| crystal | method | distance to the nearest Cu atom (at its lowest site) [Å] | height above the clean surface's outermost atom (at its lowest site) [Å] | Bader charge (at its lowest site) [e] | magnitude of its Hirshfeld spin moment (at its lowest site) [μB] |
|---|---|---|---|---|---|
| isolated Ru adatom on Cu(100) under 1.5% biaxial tensile strain | r2SCAN+rVV10 | 2.43 | 1.56 | -0.04 | 2.24 |